First-principles data

Ti3Ag3Co2 (space group R-3m)
functional: SevenNet-l3i5 (machine-learned potential)
elastic stiffness constant C44: 34.98 GPa
Voigt-Reuss-Hill Poisson ratio ν_VRH: 0.379
v_L (polycrystal): 4.994 km/s
isotropic aggregate V_S: 2.203 km/s
Debye temperature from elastic constants: 295.8 K

Sn2GeSiO8 (space group I-4, No. 82)
functional: SevenNet-0 (machine-learned potential)
heat of formation: -1.81 eV atom⁻¹

SrCuSF (space group P4/nmm, No. 129), ε_[001] = -1.2%, uniaxial
functional: GGA-PBEsol
remark: doubtful
harmonic average of the effective mass of holes over crystal directions: 0.856 mₑ

Pt2CoAl3 (space group P4/mmm, No. 123)
functional: SCAN+rVV10
heat of formation: -1.01 eV atom⁻¹

Bi3Se4 (space group R-3m, No. 166), -3% (0001) biaxial strain, out-of-plane dimension fixed
functional: r2SCAN+D3(BJ)
average DOS within approximately ±0.2 eV of the Fermi level: 0.453 states/eV per atom
E_strain: 19.83 meV/atom
mean in-plane stress (negative in compression): -3.665 GPa

Ni5PdAl2 (space group I4/mmm, No. 139)
functional: SCAN+rVV10
average DOS within approximately ±0.2 eV of the Fermi level: 0.549 states/eV per atom
DOS spin polarization near E_F: -62.03 %
maximum site-projected spin moment: 0.388 μB

HfZrN2 (space group C2/m)
functional: SCAN
average DOS within approximately ±0.4 eV of the Fermi level: 0.304 states/eV per atom

TaNiGa (space group P-62m, No. 189), biaxially strained by -2% in the (0001) plane
functional: r²SCAN
lattice strain Δd/d_0 of the (0001) planes: 2.539 %

Ru2PtAl4 (space group R-3m, No. 166)
functional: HSE
lowest optical phonon frequency at Γ (imaginary shown as negative): 118.9 cm⁻¹

MgLaNi2Ga2 (space group P-3m1), +2.4% biaxial strain in the (0001) plane
functional: LDA
cell volume per atom: 17.5 Å3/atom

Sr2WO4 (space group I4/mmm, No. 139), biaxially strained by +2% in the (100) plane
functional: GGA-PBEsol
average DOS within approximately ±0.2 eV of the Fermi level: 0.318 states/eV per atom
E_strain: 7.081 meV/atom
mean in-plane stress (negative in compression): 4.146 GPa

NbWSe2Te2 (space group P3m1, No. 156)
functional: LDA
remark: doubtful: the average over energy may be far from the value at the Fermi level itself, and can even change the other way
average DOS within approximately ±0.4 eV of the Fermi level: 0.475 states/eV per atom

SrVF6 (space group R-3m, No. 166), same cell size and shape as BaVF6
functional: GGA-PBEsol
maximum site-projected spin moment: 0.951 μB

LaYO3 (lanthanum yttrium oxide) (space group R3, No. 146)
functional: M06-2X
remark: doubtful: a label or description may not fit the structure that was computed
computed bandgap: 7.87 eV

CoPd2 (space group Cmcm, No. 63)
functional: r²SCAN
bulk modulus B: 174 GPa

HfCoSi (space group Pnma, No. 62)
functional: r²SCAN
cell volume per atom: 14.2 Å3/atom

CuMoF6 (space group P3, No. 143)
functional: N12
remark: doubtful
magnetic moment per atom: 0.04 μB/atom

Ge3Si3C4 (space group Imm2, No. 44), [010], [100] shear strain component = +2.25%
functional: r²SCAN
nearest-neighbor distance averaged over all atoms: 1.958 Å
shortest C–X distance (X in the first shell): 1.924 Å
distance from carbon to the furthest atom in its first coordination sphere: 2.010 Å

CoAl6Ge2 (space group P-6, No. 174)
functional: MACE-MPA-0 (machine-learned potential)
remark: without LO-TO splitting
highest optical phonon frequency at Γ: 323 cm⁻¹

CuHgTlTe3 (space group Cm, No. 8)
functional: r²SCAN
computed bandgap: 0.00 eV

BaLa5Te8 (space group I-4, No. 82)
functional: r²SCAN
average DOS within approximately ±0.4 eV of the Fermi level: 0.746 states/eV per atom
Hill shear modulus: 24.29 GPa
isotropic Young's modulus in the Voigt–Reuss–Hill (VRH) scheme: 62.32 GPa
elastic stiffness constant C11: 89.19 GPa
elastic stiffness constant C12: 27.47 GPa
elastic stiffness constant C13: 26.10 GPa

P2S2Te (space group I4/mmm)
functional: r2SCAN-L
cell volume per atom: 20.2 Å3/atom

Ir12Co2Ni (space group I4/m, No. 87), biaxially strained by -0.8% in the (001) plane
functional: r²SCAN
remark: doubtful
cell volume per atom: 13.6 Å3/atom

hexachlorobenzene (C6Cl6)
functional: HSE06+D3
computed smallest direct gap: 4.731 eV

Sr2CdGeN (space group P21/m)
functional: PET-OMat-S (machine-learned potential)
lowest optical phonon frequency at Γ (imaginary shown as negative): 34.84 cm⁻¹

TlYbBr3 (space group Pm-3m, No. 221), same cell size and shape as CsYbBr3
functional: HSE
nearest-neighbor distance averaged over all atoms: 3.082 Å
average of the 12 shortest interatomic distances from the Tl site: 4.025 Å

RbMgP (space group P4/nmm, No. 129)
functional: HSE
bulk modulus B: 27 GPa

V2Ta2Mo3 (space group C2/m, No. 12)
functional: PET-MAD-S 1.6 (machine-learned potential)
heat of formation: -0.14 eV atom⁻¹

In4Ga2AlAs7 (space group C2, No. 5), biaxially strained by +1.6% in the (001) plane
functional: HSE
distance from indium to the furthest atom in its first coordination sphere: 2.662 Å
lattice strain Δd/d_0 of the (001) planes: -1.111 %

Ca2CuF8 (space group C2/m, No. 12)
functional: SevenNet-0 (machine-learned potential)
cell volume per atom: 13.5 Å3/atom

NbPt (space group P4/nmm, No. 129), same cell size and shape as NbCu
functional: SCAN
average DOS within approximately ±0.2 eV of the Fermi level: 0.609 states/eV per atom

Zr3TiO8 (space group P-43m, No. 215), biaxially strained by -2.4% in the (001) plane
functional: DD-r2SCANH
computed bandgap: 5.56 eV